Computed values

Sr4IrRu (space group P4/mmm) | LAK (remark: doubtful: it includes the strain energy of another functional's geometry) | excess enthalpy over a mechanical mixture of Fm-3m Sr2Ir and Fm-3m Sr2Ru: -7.979 meV atom⁻¹